DFT results

r2SCAN predicts that Fe12SiB5 (I422) has a volume of 10 Å³ per atom. r2SCAN+rVV10 gives Pd3Ge4 (R-3m) a volume of 17 Å³ per atom. r2SCAN predicts that GaOsO4 (P21/c) has a volume of 10 Å³ per atom. r2SCAN predicts that Hf2MoPd (P4/mmm, no. 123) has a volume of 18 Å³ per atom.